sodium bismuth selenide (NaBiSe$_2$) (R$\bar{3}$m) by r²SCAN -> ΔE for the lowest-energy site swap of two unlike atoms 0.66 eV
lanthanum iron oxide (La$_2$FeO$_5$) (P2$_1$/c), (011) surface by r²SCAN -> OH adsorption energy -0.14 eV
Hf3CN2 (Immm), (010) surface by the study of adsorption in HSE06+D4 (starting from r2SCAN's structures) -> H adsorption energy (HSE06+D4) -0.35 eV, N adsorption energy (HSE06+D4) -0.10 eV, E$_{ads}$(H) − E$_{ads}$(N) (HSE06+D4) -0.25 eV
magnesium zinc oxide (MgZn$_2$O$_3$) (Cmc2$_1$), gap: HSE06 by the Bethe-Salpeter equation (on r2SCAN's bands) -> lowest singlet exciton binding energy from the Bethe–Salpeter equation 0.280 eV, energy of the first bright exciton relative to the lowest singlet exciton 0.000 meV, splitting between the lowest singlet and the first non-dark singlet 0.000 meV, total oscillator strength of the first bright excitonic transition 0.42 per nm³, polarization-maximized oscillator strength of the lowest bright excitonic transition 1.3 per nm³, E(S$_1$) − E(T$_1$) 27.3 meV
Zr$_6$P$_2$O (310) (C2/m) by r²SCAN -> specific surface energy 1.6 J/m²
La2Zn2O5 (Cc), (021) surface by r²SCAN -> specific surface energy 0.9 J/m²
intermetallic Co$_3$Ga (10$\bar{1}$0) (P6$_3$/mmc) by r²SCAN -> specific surface energy 1.4 J/m²
Mn2Al3 (P4132) by r²SCAN -> shear modulus G 62 GPa, modulus of elasticity in tension 149 GPa
CdZnS2 (P-4m2), neutral S vacancy by HSE06 -> total magnetic moment difference (cell with one vacancy minus perfect cell) 0.00 μ_B
lutetium bismuth oxide (LuBiO$_4$) (P2/c), start: r²SCAN by G0W0@r2SCAN -> minimum direct gap from r²SCAN-based G₀W₀ 2.10 eV, smallest vertical gap minus band gap by single-shot GW on r2SCAN orbitals 0.05 eV
zirconium diselenide (Fd$\bar{3}$m) by r²SCAN -> net spin moment 0.0 μB/atom
intermetallic CoNiAl$_2$ (102) (P4/mmm), slab: large by r²SCAN -> adsorption energy E$_{ads}$ of O at the r2SCAN level -0.81 eV
titanium tin oxide (Ti$_4$SnO$_{10}$) (Cmmm) by HSE06 -> theoretical energy band gap 3.5 eV
intermetallic SrLa$_2$Cu$_6$ (P6/mmm) by r²SCAN -> volume 21 Å³/atom
KCuZnTe2 (I-4m2) by HSE06 -> theoretical lowest direct bandgap 1.94 eV, theoretical energy gap including spin-orbit interaction 1.64 eV
yttrium ruthenium boride (YRu$_2$B$_2$) (Fddd), (111) surface by RPBE -> DFT-RPBE adsorption energy E$_{ad}$ of molecularly adsorbed H$_2$O -0.79 eV
cubic double perovskite lead scandium tantalate (210) by r²SCAN -> ionization potential (IP) 5.2 eV
hafnium vanadium silicide (HfVSi) (Pnma), interstitial H by r²SCAN -> change in total magnetic moment of the cell on adding one H atom 0.00 μ_B
intermetallic Li$_2$Sm$_2$Zn$_{15}$ (0001) (R$\bar{3}$m) by r²SCAN -> non-dissociative N$_2$ adsorption energy with the r2SCAN functional -0.43 eV
scandium ruthenium telluride (Sc$_7$Ru$_2$Te$_2$) (Imm2) by r2SCAN+rVV10 -> ΔH$_f$ -0.8 eV/atom
Ba2ThS4 (I-42d) by the study of doping limits (r2SCAN, against HSE06's band edges) -> p-type pinning level E$_{pin}$ − E$_{VBM}$ 0.99 eV, E$_C$ − E$_F$ at the n-type doping limit 0.63 eV, larger of the doping-limit offsets E$_C$ − E$_{lim}$(n) and E$_{lim}$(p) − E$_V$ 0.99 eV
calcium iridium oxide (Ca$_2$Ir$_2$O$_7$) (Fd$\bar{3}$m), (331) surface by r2SCAN+rVV10 -> specific surface energy 1.6 J/m²
antifluorite sodium oxide by HSE06 -> ΔH$_f$ -1.2 eV/atom; vs expt.: formation enthalpy -99 kcal/mol, or -1.43 eV/atom (298 K)
HoSeBr (Pmmn), interstitial O by the study of a defect (r2SCAN+rVV10, against HSE06's band edges) -> defect formation energy at mid-gap under the most favorable growth conditions 2.11 eV